formula	space group	system	method	net magnetization [μB per atom]
(100)-oriented tetragonal CoNi₂W surface	I4/mmm	film thickness 5.2 Å	DFT-HSE06	0.40
(112̄0)-oriented rhombohedral Ag₂Cu₄Ni surface	R3m	film thickness 4.0 Å	DFT-r2SCAN	0.10
(010)-oriented monoclinic BaCrCuTe₃ surface	P2₁/m	film thickness 10.5 Å	MS1	0.50
Pd₃Pt₂Zn₂	-	(100) surface slab, thickness ≈ 13 Å, indices referred to the ordered cell, Ni substituted for the outermost Pd	DFT-PBEsol	0.09